First-principles data

At the DFT-r2SCAN level, LaCrTeO₆ [#163] shows a density of 5.71 g cm⁻³, a signed distance to the hull of all other phases (positive above) of -32 meV per atom and an atomization energy per atom of 5.32 eV per atom.
According to r2SCAN+U, Ni2MoO6 [Pbcn] has a density of 5.80 g cm⁻³ and a signed distance to the hull of all other phases (positive above) of 125 meV per atom.
At the DFT-r2SCAN level, MnFe₄Ga [#2] shows a density of 7.70 g cm⁻³, a signed distance to the hull of all other phases (positive above) of 49 meV per atom, an atomization energy per atom of 4.17 eV per atom and a density of states at the Fermi level of 0.57 per eV per atom.
According to DFT-r2SCAN, Fe₇Cu₂ [#69] has a density of 8.16 g cm⁻³, a signed distance to the hull of all other phases (positive above) of 32 meV per atom, an atomization energy per atom of 4.46 eV per atom and a density of states at the Fermi level of 0.64 per eV per atom.
According to DFT-r2SCAN, Al₂Si₂O₇ [#2] has a density of 4.08 g cm⁻³, a signed distance to the hull of all other phases (positive above) of 125 meV per atom and an atomization energy per atom of 6.34 eV per atom. In the lab, Al2Si2O7 (metakaolinite) shows a density of 2.6 g/cm³ (298 K).
According to DFT-r2SCAN, YHfRu2 [P4/mmm] has a density of 10.76 g cm⁻³, a signed distance to the hull of all other phases (positive above) of 6 meV per atom, an atomization energy per atom of 6.37 eV per atom and a density of states at the Fermi level of 0.38 per eV per atom.
At the DFT-r2SCAN level, Co₇Ga [#225] shows a density of 8.96 g cm⁻³, a signed distance to the hull of all other phases (positive above) of 50 meV per atom, an atomization energy per atom of 4.49 eV per atom and a density of states at the Fermi level of 0.78 per eV per atom.
At the DFT-r2SCAN level, Hf₃CuHgB₅ [#164] shows a density of 11.71 g cm⁻³, an atomization energy per atom of 6.21 eV per atom and a density of states at the Fermi level of 0.156 per eV per atom.
At the r2SCAN+rVV10 level, NaSc₆RuI₁₂ [#1] shows a density of 4.77 g cm⁻³, a signed distance to the hull of all other phases (positive above) of 32 meV per atom and an atomization energy per atom of 3.80 eV per atom.
According to r2SCAN+rVV10, monoclinic diarsenic triselenide [#14] has a density of 4.91 g cm⁻³, a signed distance to the hull of all other phases (positive above) of -34 meV per atom and an atomization energy per atom of 2.98 eV per atom. In the lab, it shows a density of 4.85 g/cm³ (monoclinic, single crystal, 293 K). In the lab, As2Se3 (phase not stated) shows a cohesive energy of 2.93 eV per atom (heats of formation).
According to DFT-r2SCAN, Al₄Si₁₃C₁₅PN₃ [#143] has a density of 3.23 g cm⁻³, a signed distance to the hull of all other phases (positive above) of 52 meV per atom and an atomization energy per atom of 6.23 eV per atom.
At the vdW-DF3-opt2 level, ZrS3 [P21/m] shows a density of 3.78 g cm⁻³ and a signed distance to the hull of all other phases (positive above) of -107 meV per atom. When ZrS3 (P21/m) is measured, the density is 3.66 g/cm³ (monoclinic, 298 K).
According to DFT-r2SCAN, HfZr₂N [#36] has a density of 8.69 g cm⁻³, a signed distance to the hull of all other phases (positive above) of 16 meV per atom, an atomization energy per atom of 6.66 eV per atom and a density of states at the Fermi level of 0.61 per eV per atom.
At the DFT-r2SCAN level, CaAuSb [#216] shows a density of 7.70 g cm⁻³, a signed distance to the hull of all other phases (positive above) of -102 meV per atom, an atomization energy per atom of 3.59 eV per atom and a density of states at the Fermi level of 0.01 per eV per atom.
At the DFT-r2SCAN level, Ga₂BAs₃ [#9] shows a density of 5.38 g cm⁻³, a signed distance to the hull of all other phases (positive above) of 98 meV per atom and an atomization energy per atom of 3.66 eV per atom.
At the DFT-r2SCAN level, Zr2W3Re [Pmma] shows a density of 13.97 g cm⁻³, a signed distance to the hull of all other phases (positive above) of 8 meV per atom, an atomization energy per atom of 7.36 eV per atom and a density of states at the Fermi level of 0.43 per eV per atom.
At the DFT-r2SCAN level, Ta₁₀PdAu₉N₈ [#25] shows a density of 16.57 g cm⁻³, a signed distance to the hull of all other phases (positive above) of 50 meV per atom, an atomization energy per atom of 6.19 eV per atom and a density of states at the Fermi level of 0.14 per eV per atom.
At the DFT-r2SCAN level, Cu₂TaPdTe₄ [#111] shows a density of 7.08 g cm⁻³, a signed distance to the hull of all other phases (positive above) of 54 meV per atom, an atomization energy per atom of 3.92 eV per atom and a density of states at the Fermi level of 0.92 per eV per atom.
According to DFT-r2SCAN, Zr₂SiSeS [#129] has a density of 5.61 g cm⁻³, a signed distance to the hull of all other phases (positive above) of 34 meV per atom, an atomization energy per atom of 5.73 eV per atom and a density of states at the Fermi level of 0.41 per eV per atom.
According to r2SCAN+rVV10, Li₃In₃GeTe₄Se₄ [#81] has a density of 4.71 g cm⁻³, a signed distance to the hull of all other phases (positive above) of 36 meV per atom and an atomization energy per atom of 3.24 eV per atom.
According to DFT-r2SCAN, ZrNi [#62] has a density of 7.52 g cm⁻³, a signed distance to the hull of all other phases (positive above) of 11 meV per atom, an atomization energy per atom of 5.62 eV per atom and a density of states at the Fermi level of 0.58 per eV per atom. Measurements on ZrNi (B33 (CrB type), Cmcm) find a cohesive energy of 5.88 eV per atom.
According to DFT-r2SCAN, Ti₃Au₂C₂ [#166] has a density of 9.92 g cm⁻³, a signed distance to the hull of all other phases (positive above) of 16 meV per atom, an atomization energy per atom of 5.92 eV per atom and a density of states at the Fermi level of 0.48 per eV per atom.
At the DFT-r2SCAN level, Ca₄MgSn₃ [#140] shows a density of 3.93 g cm⁻³, a signed distance to the hull of all other phases (positive above) of 13 meV per atom, an atomization energy per atom of 3.18 eV per atom and a density of states at the Fermi level of 0.84 per eV per atom.
At the DFT-r2SCAN level, cesium metatitanate [#63] shows a density of 5.06 g cm⁻³, a signed distance to the hull of all other phases (positive above) of 17 meV per atom and an atomization energy per atom of 5.03 eV per atom.
According to r2SCAN+U, Mg₃W₂O₈(O₂) [#15] has a density of 5.90 g cm⁻³ and a signed distance to the hull of all other phases (positive above) of 123 meV per atom.
At the r2SCAN+rVV10 level, CdZnSn₂N₄ [#82] shows a density of 6.80 g cm⁻³, a signed distance to the hull of all other phases (positive above) of 61 meV per atom and an atomization energy per atom of 3.67 eV per atom.
At the DFT-r2SCAN level, W₁₆Mo₁₅Sb [#71] shows a density of 14.70 g cm⁻³, a signed distance to the hull of all other phases (positive above) of 47 meV per atom, an atomization energy per atom of 6.66 eV per atom and a density of states at the Fermi level of 0.40 per eV per atom.
According to DFT-r2SCAN, PdPt5 [Cmmm] has a density of 19.67 g cm⁻³, a signed distance to the hull of all other phases (positive above) of 5 meV per atom, an atomization energy per atom of 5.43 eV per atom and a density of states at the Fermi level of 1.79 per eV per atom.
According to r2SCAN+D4, gallium(III) fluoride [#194] has a density of 3.61 g cm⁻³ and a signed distance to the hull of all other phases (positive above) of 323 meV per atom. In experiments on GaF3 (rhombohedral, R-3c), the density is 4.47 g/cm³.
At the DFT-r2SCAN level, Pd16BeBi7 [P-1] shows a density of 12.14 g cm⁻³, a signed distance to the hull of all other phases (positive above) of 68 meV per atom, an atomization energy per atom of 3.78 eV per atom and a density of states at the Fermi level of 0.36 per eV per atom.
At the r2SCAN+rVV10 level, BeGa₂SbAsTe [#156] shows a density of 5.34 g cm⁻³, a signed distance to the hull of all other phases (positive above) of 59 meV per atom, an atomization energy per atom of 3.36 eV per atom and a density of states at the Fermi level of 0.01 per eV per atom.
According to DFT-r2SCAN, CrPaO₅ [#57] has a density of 6.43 g cm⁻³, a signed distance to the hull of all other phases (positive above) of 13 meV per atom and an atomization energy per atom of 6.28 eV per atom.